First-principles data

At the CCSD(T) with measured sublimation enthalpies level, the reaction Rh(MeCp)(chd)(g) + 6 N2H4(g) → Rh(s) + 12 HCN(g) + 27/2 H2(g) (chd: 1,3-cyclohexadiene) shows a ΔH_298K for the reaction of 8.17 eV.
According to ωB97M(2) with measured sublimation enthalpies, the reaction 1/2 [CoCl2]2(g) + 2 AlI3(g) → Co(s) + 2 AlClI2(g) + I2(g) (remark: the same calculation in ωB97M-V missed its lab check) has a ΔH_298K for the reaction of -0.10 eV.
According to ωB97M(2) with measured sublimation enthalpies, the reaction Mo(acac)3(g) + 9 HCOOH(g) → Mo(s) + 24 CO(g) + 39/2 H2(g) (acac: acetylacetonate) (remark: the same calculation in ωB97M-V missed its lab check) has a ΔH_298K for the reaction of 20.66 eV.
According to ωB97M-V with measured sublimation enthalpies, the reaction 1/2 [RuCl2(CO)3]2(g) + SiH4(g) → Ru(s) + SiCl2(g) + 3 CO(g) + 2 H2(g) (remark: this method missed its lab check) has a ΔH_298K for the reaction of 1.60 eV.
At the ωB97M(2) with measured sublimation enthalpies and rev-vdW-DF2's formation energy of the solid level, the reaction 21/10 [AlCl3]2(g) + TiI4(g) + 7/2 H2(g) → TiAl(s) + 14/5 AlCl2I(g) + 2/5 AlI3(g) + 7 HCl(g) (remark: the same calculation in ωB97M-V missed its lab check) shows a ΔH_298K for the reaction of 9.55 eV.
At the ωB97M-V with measured sublimation enthalpies and rev-vdW-DF2's formation energy of the solid level, the reaction Ru(tmm)(CO)3(g) + SiH3N(CH3)2(g) → RuSi(s) + CH3NCH2(g) + 4/3 CH3CCH(g) + 3 CO(g) + 7/3 H2(g) (tmm: trimethylenemethane) (remark: this method missed its lab check) shows a ΔH_298K for the reaction of 2.78 eV.
At the ωB97M-V with measured sublimation enthalpies and rev-vdW-DF2's formation energy of the solid level, the reaction 3 Ir(C2H4)2Cp(g) + 5/2 Si2H6(g) → Ir3Si5(s) + 3 CpH(g) + 6 C2H4(g) + 6 H2(g) (remark: this method missed its lab check) shows a ΔH_298K for the reaction of -5.85 eV.
According to ωB97M(2) with measured sublimation enthalpies, the reaction Ir(EtCp)(chd)(g) + 13/2 N2H4(g) → Ir(s) + 13 HCN(g) + 15 H2(g) (chd: 1,3-cyclohexadiene) (remark: the same calculation in ωB97M-V missed its lab check) has a ΔH_298K for the reaction of 10.63 eV.
At the ωB97M-V with measured sublimation enthalpies and rev-vdW-DF2's formation energy of the solid level, the reaction Ta(CH3O)5(g) + Si2Cl6(g) → TaSi2(s) + 5 CO(g) + 9/2 H2(g) + 6 HCl(g) (remark: this method missed its lab check) shows a ΔH_298K for the reaction of 11.72 eV.
According to ωB97M(2) with measured sublimation enthalpies and rev-vdW-DF2's formation energy of the solid, the reaction 3 MoO2Cl2(g) + 5 Si2Cl6(g) + 6 H2(g) → Mo3Si(s) + 9 SiCl4(g) + 6 H2O(g) (remark: the same calculation in ωB97M-V missed its lab check) has a ΔH_298K for the reaction of -7.42 eV.
According to ωB97M-V with measured sublimation enthalpies, the reaction Pt(CH2CHCH2)2(g) + H2(g) → Pt(s) + 2 CH3CHCH2(g) (remark: this method missed its lab check) has a ΔH_298K for the reaction of -2.32 eV.
According to ωB97M-V with measured sublimation enthalpies and rev-vdW-DF2's formation energy of the solid, the reaction IrH(PF3)4(g) + 5/2 [AlCl3]2(g) + 13 H2(g) → IrAl(s) + 4 AlF3(g) + 15 HCl(g) + 4 PH3(g) (remark: this method missed its lab check) has a ΔH_298K for the reaction of 10.25 eV.